Within HSE, the neutral Ge vacancy in half-Heusler NbIrGe (48-site supercell) (remark: doubtful: the run may have ended in a false, metastable or unconverged electronic or spin state) is found to have a computed energy separation between the highest filled and lowest empty states of 0.000 eV. Within HISS, Ag incorporated on the Cu sublattice (site 2 of 2) in tetragonal Cu₃Ga₃SiSe₈ (P-4, #81) (sublattice concentration 1/6) is found to have a computed largest energy gap near the Fermi level of 2.574 eV and a computed energy separation between the highest filled and lowest empty states of 2.574 eV.